Calculated properties

compound, symmetry, case, method, volume [Å³ per atom]
ZnPdO2, Pmna, under biaxial strain of -2% in the (010) plane, MACE-MPA-0 (machine-learned potential), 12.5
MgInAlO4, R3m, -, MACE-MPA-0 (machine-learned potential), 11.5